DFT results

r2SCAN+U predicts that triclinic ordered Sr₂.₅Ca₁.₅Co₃FeO₁₂ (space group P1, No. 1) has an avg. Bader vol. (Sr) of 14.9 Å^3, an avg. Bader vol. (Ca) of 11.6 Å^3, an avg. Bader vol. (Co) of 6.9 Å^3, an avg. Bader vol. (Fe) of 6.6 Å^3 and an avg. Bader vol. (O) of 11.8 Å^3.
DFT-r2SCAN predicts that cubic VRhGa₂ (space group Fm-3m, No. 225) has a reflectivity (450 nm) of 44 %, a reflectivity (550 nm) of 44 %, a reflectivity (633 nm) of 42 % and a reflectivity (650 nm) of 42 %.
DFT-r2SCAN predicts that orthorhombic Ba₃Mg₉Zn₂ (space group Immm, No. 71) has an unscreened free-electron (Drude) plasma energy of 3.14 eV, a lowest principal unscreened plasma frequency of 2.98 eV, a lowest plasmon energy of 9.32 eV, a plasmonic quality factor −ε1/ε2 at 633 nm of 0.87, a solar absorptance of an opaque sample of 31 % and a T_lum (film thickness 10 nm) of 33 %.
r2SCAN+rVV10 predicts that monoclinic Ba₃Pd₄Bi₂ (space group C2/m, No. 12) has a 5p-projected electron count per Ba site in the occupied bands of 6.0, a centre of gravity of the occupied Ba 5p states with respect to the Fermi energy of -13.82 eV, a 4d-projected electron count per Pd site in the occupied bands of 9.5, a centre of gravity of the occupied Pd 4d states with respect to the Fermi energy of -2.62 eV, a 6s-projected electron count per Bi site in the occupied bands of 1.8 and a centre of gravity of the occupied Bi 6s states with respect to the Fermi energy of -11.03 eV.
DFT-r2SCAN gives hexagonal SrIr₃Zn₂ (space group P6/mmm, No. 191) a hyperbolic window width of 0.00 eV and an average interband ε₂ between 800 and 2500 nm of 49.
DFT-r2SCAN predicts that tetragonal La₂Rh₃IrGe₄ (space group P-4m2, No. 115) has a worst-axis resistivity scaling figure of merit ρ0 × λ of 35.2 ×10⁻¹⁶ Ω m².
r2SCAN+U gives FeVMoO7 (space group P-1) a ΔE to next VB (same spin) of 0.00 eV.
r2SCAN+rVV10 gives monoclinic TlNb₂PS₁₀ (space group Pc, No. 7) a valence-band hole effective mass at an angle of 7° to a of 1.3 mₑ, a hole effective mass mh* at 7° from the (001) normal of 2.1 mₑ and a hole effective mass along [010] of 42 mₑ.